DFT results

## intermetallic W₄Mo₃ [C2/m], neutral W vacancy (V_W) (site 2 of 2), 28-atom cell
r²SCAN results
mean outward shift of the defect site's first shell of neighbours: -0.017 Å
largest shift of a host atom: 0.032 Å

## intermetallic BaCuZnAl [R3m], neutral Cu vacancy (V_Cu), 32-atom cell
HSE results
density of states within about 0.4 eV of the Fermi level: 0.453 states/eV per atom

## Ta2PdS6 [C2/m], N substituting for S (site 2 of 3), 1 in 18
r²SCAN results
density of states within about 0.4 eV of the Fermi level: 0.173 states/eV per atom

## intermetallic MgHf₂Pt₄Zn [R3̄m], (101̄0) surface, 3.9 Å film
HISS results
remark: doubtful: it includes the strain energy of another functional's geometry
surface energy: 1.71 J/m²

## Mg12In3Ga [P4/mmm], Al substituting for Mg (site 4 of 5), 1 in 48
MACE-MPA-0 (machine-learned potential) results
substitution energy: 0.26 eV

## TiIrZn2 [F-43m], (110) surface, 8.6 Å film
HISS+SOC results
remark: doubtful: the cells may differ in a second way, such as a distortion that only some of them made, so their differences needn't come from the stated change
work function: 4.43 eV

## InGa3P3As [R3m], (11-20) surface, 7.9 Å film
r²SCAN results
electron affinity: 3.96 eV

## ZrScAl6 [Fm-3m]
GGA-PBEsol results
volume: 16.8 Å³ per atom